Calculated properties

| compound | case | functional | remark | result |
|---|---|---|---|---|
| AlN(10$\bar{1}$0) surface with one OH on every surface Al atom and one H on every surface N atom | etch step *Al + *NH + HCl(g) + H2O(g) → *Al-Cl + *NH-H + H2O(g) (HCl splitting its H-Cl bond over Al and NH, with H2O as the proton's relay), 0.93 nm² slab model | r2SCAN+rVV10 | not checked against measurements; a higher saddle may lie on the way; a lower path may exist; the saddle covers only a later part of the step; the saddle covers only part of the step; the surface is metastable, as it has a lower form | transition-state energy relative to the adsorbed products 0.14 eV |
| amorphous SiO$_{2}$ slab with an areal density of 4.1 OH per nm² | etch step (*O)2Si(OH)2 + H2O(g) → (*O)Si(OH)3 + *OH (H2O breaking the Si-O back bond), 1.45 nm² cell, Si site starting with 1.60, 1.63, 1.64 and 1.64 Å bonds to O | HSE06-D3(BJ)//r2SCAN+rVV10 | r2SCAN+rVV10 missed its lab check on barriers; a higher saddle may lie on the way; one patch of a glass that a learned potential made; one site of one small amorphous model; the surface is metastable, as it has a lower form | reverse barrier 1.00 eV |
| In dangling-bond defect (two In–P back bonds, one In–O) in the interfacial region of HfO$_{2}$ on In-terminated InP(001) | 0.9 Å into the InP from interface 2, the lower cation-terminated (001) face of InP against HfO2, total charge 0, reaction: In-H → bare In + H in a nearby bond | HISS | one path at one site in one model; the atom ends bonded to another, not bare; the bonds that change differ from those named; the products have a lower arrangement; not checked against measurements | reverse barrier 0.90 eV; reaction energy, ΔE 1.17 eV |
| Si0.5Ge0.5(100)-(2×1), with one H on each dimer atom | etch step (*Si)Ge(OH)3 + H2O(g) + H2O(g) → *SiH + Ge(OH)4(g) + H2O(g) (H2O breaking the last Ge-Si back bond, with a second H2O as the proton's relay; once the site has reacted with 2 H2O), at the Ge that starts bonded to O at 1.78, O at 1.79, O at 1.80 and Si at 2.40 Å, whose 2.40 Å bond breaks, 1.22 nm² cell | HSE06-D3(BJ)//r2SCAN+rVV10 with a ωB97M-V cluster correction | r2SCAN+rVV10 missed its lab check on barriers; may include the relief of strain in an etched pit; one random arrangement of the alloy; the relay never takes the proton | transition-state energy relative to the adsorbed products 2.12 eV |
| Si(001)-2x1:Cl | reaction C (second layer) + Si (top layer) → C (top layer) + Si (second layer) (direct exchange between the top two layers; the two bonded atoms swap places directly, with no adatom or vacancy to help), lateral cell area of 2.36 nm² | RPBE//r2SCAN+rVV10 | not checked against measurements | backward barrier, largest climb from a minimum to a saddle 1.92 eV |
| 2×1-reconstructed Ge(001), otherwise Cl-terminated | reaction Si3H8(g) → Si2H5* + SiH3* (dissociative adsorption) at the two atoms of one dimer (bare Ge and bare Ge), lateral cell area of 2.56 nm² | HSE06-D3(BJ)//r2SCAN+rVV10 | r2SCAN+rVV10 missed its lab check on barriers; one fragment hasn't reached its own site; other bonds change too | reverse barrier 0.14 eV |
| amorphous Al2O3 with 7.2 F per nm² | etch step *AlF + *O + HF(g) + H2O(g) → *AlF-F + *O-H + H2O(g) (HF splitting its H-F bond over AlF and O, with H2O as the proton's relay), at a site with one Al that starts bonded to F at 1.78, O at 1.80, O at 1.88, O at 1.88 and O at 1.88 Å, 1.11 nm² cell | RPBE//r2SCAN+rVV10 | not checked against measurements; a barrierless path may exist; a higher saddle may lie on the way; a lower path may exist; a surface atom is also pulled from its site; one patch of a glass that a learned potential made; one site of one small amorphous model; the saddle covers only a later part of the step; the saddle covers only part of the step; the surface is metastable, as it has a lower form | transition-state energy relative to the adsorbed products 0.01 eV |
| regular O atom near the interface of HfO$_{2}$ on Si(001) | 0.1 Å into the amorphous HfO2 from interface 2, the lower (001) face of Si against HfO2, total charge +1, reaction: H in a bond of the channel → H on the interface's O | HISS | one path at one site in one model; an end point may not be fully relaxed; more than one step, with one saddle converged; the path dips below its end; not checked against measurements | reverse barrier 1.14 eV |
| clean AlAs(001)-c(4×4)β | reaction Si2H6(g) → SiH3* + SiH3* (dissociative adsorption) at the two atoms of one dimer (bare As and bare As), the dimer is the middle one of its block, 1.28 nm² cell | r2SCAN+rVV10 | this method missed its lab check on barriers; other bonds change too | reverse barrier 0.89 eV |
| a regular N atom near the interface of Si4O5N2 on Si(001) | 0.6 Å into the Si from interface 1, total charge +1, reaction: H in a bond of the channel → H on the interface's N | HSE06 | one path at one site in one model; the products have a lower arrangement; not checked against measurements | reverse barrier 1.24 eV; reaction energy, ΔE 0.15 eV |
| In dangling-bond defect (two In–As back bonds, one In–O) in the interfacial region of HfO$_{2}$ on In-terminated InAs(001) | 0.3 Å into the InAs from interface 1, the upper cation-terminated (001) face of InAs against HfO2, total charge 0, reaction: In• + NH3 → In-NH2 + H | RPBE | one path at one site in one model; the released atom ends up bonded, not free; not checked against measurements | reverse barrier 0.80 eV |
| (100) silicon with a 2×1 dimer reconstruction and every dimer atom singly Br-terminated | etch step (*Si)2(*SiBr)SiBr + H2O(g) → (*Si)2(*SiBr)Si(OH) + HBr(g) (H2O replacing Br), 1.18 nm² slab model | HSE06-D3(BJ)//r2SCAN+rVV10 with a ωB97M-V cluster correction | r2SCAN+rVV10 missed its lab check on barriers; a higher saddle may lie on the way; the saddle covers only a later part of the step; the saddle covers only part of the step; the saddle may be that of another motion | transition-state energy relative to the adsorbed products 0.69 eV |
| GaN(10$\bar{1}$0) with NH$_{2}$ on every surface Ga and H on every surface N, one per atom | reaction NH2* + H2S → SH* + NH3 (surface group's replacement), lateral cell area of 0.99 nm² | HSE06-D3(BJ)//r2SCAN+rVV10 | not checked against measurements; a higher saddle may lie on the way; the saddle covers only a later part of the step; the saddle covers only part of the step | barrier for the back reaction of the adsorbed products 1.32 eV |
| Ru(0001) with a 0.25 ML p(2×2) O overlayer in hcp hollow sites | reaction AlMe3 → AlMe2* + Me* (dissociative adsorption), lateral cell area of 1.01 nm² | RPBE//r2SCAN+rVV10 | r2SCAN+rVV10 missed its lab check on barriers; a barrierless path may exist; a higher saddle may lie on the way; the saddle covers only a later part of the step; the saddle covers only part of the step | reverse barrier 0.50 eV |
| bare bixbyite In2O3(111) | etch step *OH + *OH → *O + H2O(g) (H2O forming from OH and a neighbouring OH; once the site has reacted with 2 HF), 1.78 nm² cell | rev-vdW-DF2//r2SCAN+rVV10 | not checked against measurements; the initial surface may have a lower form; the product is barely a minimum | transition-state energy relative to the adsorbed products 0.03 eV |
| an O vacancy near the interface of amorphous La2O3 on amorphous HfO2 | 1.2 Å into the amorphous La2O3 from interface 1, total charge +1, reaction: H in the O vacancy → the vacancy + H on a nearby anion | HSE06 | one path at one site in one model; an end point may not be fully relaxed; may include a change elsewhere in the stack; not checked against measurements | reverse barrier 0.35 eV |
| ZnO(10$\bar{1}$0) (wurtzite, P6_3mc, bare surface) | ligand transfer O* + GeF4 → O-GeF3* + F*, which hands F to a top Zn atom (originally bonded to 3 O), A = 1.34 nm² per surface cell | r2SCAN+rVV10 | not checked against measurements; a higher saddle may lie on the way; the saddle covers only a later part of the step; the saddle covers only part of the step | reverse barrier 0.48 eV |
| near-interface trivalent silicon (two Si back bonds, one O back bond), HfSiO$_{4}$ on Si(001) | 0.7 Å into the Si from interface 1, the upper (001) face of Si against HfSiO4, total charge -1, reaction: Si-H + H in a bond of the channel → bare Si + H2 | r2SCAN | one path at one site in one model; the bonds that change differ from those named; the H2 is bound to the site; the same calculation in HSE06 missed its lab check | reverse barrier 0.14 eV |
| V_O near the interface of amorphous HfO$_{2}$ deposited on monolayer WS$_{2}$ | 3.2 Å into the amorphous HfO2 from interface 1, total charge 0, reaction: among the atoms of the O vacancy + H2, a step that breaks Hf-H and forms Hf-H | HISS | one path at one site in one model; a more direct path may be much lower; a doubtful saddle; no saddle lies above both ends; not checked against measurements | reverse barrier 1.47 eV |
| β-Si$_{3}$N$_{4}$(0001) with a mixed termination of 6.0 NH$_{2}$ nm⁻² and 6.0 NH nm⁻² | etch step (*N)SiF3 + Cl2(g) → *NCl + SiClF3(g) (Cl2 breaking the last Si-N back bond; once the site has reacted with 2 HF; the site also has a dative bond), 1.50 nm² slab model | RPBE//r2SCAN+rVV10 | r2SCAN+rVV10 missed its lab check on barriers; a higher saddle may lie on the way; a lower path may exist; other bonds change too; the by-product is still bonded; the reference surface relaxed to a lower form | transition-state energy relative to the adsorbed products 1.29 eV |
| V_O near the interface of amorphous SiO$_{2}$ deposited on monolayer MoS$_{2}$ | 4.5 Å into the amorphous SiO2 from interface 1, total charge 0, reaction: Si-Si + H2O → Si-OH + H-Si | r2SCAN+rVV10 | one path at one site in one model; may include a change elsewhere in the stack; the products have a lower arrangement; not checked against measurements | reverse barrier 2.74 eV |
| F-saturated diamond(111) surface with each top C bearing one F | etch step (*C)3CF + F(g) → (*C)2CF2 + *C• (F• breaking the C-C back bond), A = 0.88 nm² per surface cell | HSE06-D3(BJ)//r2SCAN+rVV10 with a ωB97M-V cluster correction | r2SCAN+rVV10 missed its lab check on barriers; its electronic state is in doubt; semilocal DFT tends to lower or remove radicals' barriers | reverse barrier 1.29 eV |
| SiO$_{2}$ on strained Si$_{0.75}$Ge$_{0.25}$(110), lattice-matched in-plane to Si | Si dangling bond (backed by three Si, a centre of the Pb family) near the interface, 0.9 Å into the Si0.75Ge0.25 from interface 1, total charge 0, reaction: Si• + NH3 → Si-NH2 + H | LC-ωPBE | one path at one site in one model; the bonds that change differ from those named; the released atom ends up bonded, not free; the products have a lower arrangement; not checked against measurements | reverse barrier 0.33 eV |
| bare Al(111) facet | reaction F* + SiF3* → SiF4 (ligand's removal by a reducing agent's fragment; following SiF4 → SiF3* + F*; the grafted Si is bonded to one Al of the surface), lateral cell area of 1.10 nm² | r2SCAN+rVV10 | not checked against measurements; other bonds change too; the reference surface isn't in its lowest form | barrier for the back reaction of the adsorbed products 0.37 eV |
| hydroxylated hexagonal La$_{2}$O$_{3}$(0001) with a surface OH concentration of 10.0 × 10¹⁴ cm⁻² | reaction O-H* + AlMe3 → O-AlMe2* + CH4 (first ligand exchange), lateral cell area of 1.20 nm² | RPBE//r2SCAN+rVV10 | r2SCAN+rVV10 missed its lab check on barriers; other bonds change too | barrier for the back reaction of the adsorbed products 2.00 eV |
| oxygen vacancy near the a-HfO$_{2}$/a-SiO$_{2}$ interface (model 2) | 1.0 Å into the amorphous HfO2 from interface 1, total charge +2, reaction: H in the O vacancy + H on a nearby anion → the vacancy + H2 | r2SCAN | one path at one site in one model; not checked against measurements | reverse barrier 0.12 eV |
| bare Ta(110) facet | reaction WF5* → WF4* + F* (further dissociation; following WF6 → WF5* + F*; the grafted W is bonded to four Ta of the surface), lateral cell area of 1.23 nm² | RPBE//r2SCAN+rVV10 | not checked against measurements; the starting surface has a lower form | reverse barrier 1.34 eV |
| Si dangling bond (backed by two N and one O) near the interface of SiO2 on Si3N4 | 0.7 Å into the amorphous Si3N4 from interface 2, total charge +1, reaction: Si-H → bare Si + H on a nearby anion | r2SCAN | one path at one site in one model; not checked against measurements | reverse barrier 2.38 eV |
| O vacancy close to the Ge(001)/GeO$_{2}$ interface | 0.6 Å into the amorphous GeO2 from interface 1, total charge 0, reaction: among the atoms of Ge-Ge + NH3, a step that breaks N-H and forms Ge-H | RPBE | one path at one site in one model; a more direct path may be much lower; an end point may not be fully relaxed; not checked against measurements | reverse barrier 0.23 eV |
| an As dangling bond (backed by one Al, one Ga and one In) near the interface of Al2O3 on As-terminated In0.5Ga0.5As(001) | 1.0 Å into the In0.5Ga0.5As from interface 2, the lower As-terminated (001) face of In0.5Ga0.5As against Al2O3, total charge 0, reaction: As• + H2S → As-SH + H | LC-ωPBE | one path at one site in one model; the released atom ends up bonded, not free; an end point may not be fully relaxed; the end is hardly a minimum; the climb out of an intermediate well exceeds this barrier; more than one step, with one saddle converged; HSE06 and r2SCAN have different tops; no saddle lies above both ends; not checked against measurements | reverse barrier 0.49 eV |
| CuCl(110) slab | ligand transfer Cl* + H(Me2amd) → Me2amd* + HCl (Me2amd = N,N'-dimethylacetamidinate), which hands Me2amd to a top Cu atom (originally bonded to 3 Cl), A = 1.60 nm² per surface cell | RPBE//r2SCAN+rVV10 | r2SCAN+rVV10 missed its lab check on barriers; a higher saddle may lie on the way; the whole slab distorted, so it may not be the real surface | E$_{TS}$ − E$_{products}$(ads) 0.43 eV |
| Ge(001)-2x1:H | reaction GeH3SiH3(g) + H* → GeH3* + SiH4(g) (exchange with a surface group; the two bonds swap partners) at a surface Sn atom next to Ge, lateral cell area of 2.56 nm² | ωB97M-V//r2SCAN+rVV10 with a CCSD(T) cluster correction | not checked against measurements; the path's product lies well above the lowest | barrier for the back reaction of the adsorbed products 1.14 eV |